Calculated properties

compound, symmetry, case, functional, maximum local spin moment [μ_B], observed
orthorhombic Rh3Ru2V3, "Pbam, #55", -, PBE, 0.000, -
hexagonal C2Co13Eu2Y, "P6/mmm, #191", -, PBE+U, 6.690, -
triclinic CoO14P4V2, "P-1, #2", -, r2SCAN, 2.740, -
Rb2CrO3, Cmce, -, r2SCAN, 1.750, -
GdAlO3, R-3c, "+3% uniaxial strain along [1-100], other dimensions held", PBE, 6.780, "unstrained GdAlO3 (Pnma): ordered moment 6.1 μB (for Gd, below 0.83 of the Néel temperature, neutron diffraction)"
orthorhombic BaCrLaO4, "Cmcm, #63", -, PBE+U, 2.880, -
rhombohedral AuCrO2, "R-3m, #166", -, PBE, 2.429, -
cubic F6FeTl3, "Fm-3m, #225", -, r2SCAN, 4.260, -